crystal & symmetry & system & functional & remark & result \\
\hline
orthorhombic MgB4 & Pnma & - & r²SCAN+rVV10 & - & incompressibility 166 GPa \\
monoclinic Ba3YIn2O4 & P21/m & - & PBEsol & - & magnetic moment 0.0 μ_B/atom \\
tetragonal Ca3Zn2Ta2SiO12 & I41/acd & - & HSE06 & - & computed Eg 5.2 eV \\
triclinic Sr12PbBi5PtSc5O36(1-10) surface & P1 & - & r2SCAN & may be polar & surface energy per unit area 1.3 J m⁻² \\
monoclinic Ti2GaGeC(001) surface & P21/m & - & r2SCAN & - & work function 4.7 eV \\
orthorhombic La2ZrO5 & Pnma & - & r2SCAN & - & computed Eg^dir 4.65 eV \\
cubic Ba2CdCrO6 & Fm-3m & - & r²SCAN+U & - & formation energy per atom -2.2 eV per atom \\
tetragonal SrCuMgGaSe4 & I-4 & substitutional As on the Se site & r²SCAN, against HSE06's band edges & - & acceptor transition level relative to the valence band maximum 0.80 eV; min(ET − EV, EC − ET) for the deepest defect level 0.80 eV; acceptor PL peak energy 0.74 eV; classical carrier capture barrier ΔEb 0.41 eV \\
Nb4AuC3 & P63/mmc & - & LDA & - & formation energy per atom -0.6 eV per atom \\
trigonal ScGeAsO6 & P312 & - & r²SCAN+rVV10 & - & electron DOS mass 1.67 m_e; hole density-of-states effective mass 11.37 m_e; smallest splitting between the lowest and next conduction bands near the conduction band minimum 0.47 eV; electron effective mass in the lightest direction 1.03 m_e; heaviest principal electron mass 1.28 m_e; splitting between the spin-up and spin-down conduction band minima 0.00 eV \\
cubic Fe2NiRu & Fm-3m & - & r2SCAN & - & magnetic moment 0.0 μ_B/atom \\
rhombohedral ScGa(BO3)2 & R-3 & neutral vacant O site & r2SCAN & - & ΔM_tot per vacancy 0.00 Bohr magnetons \\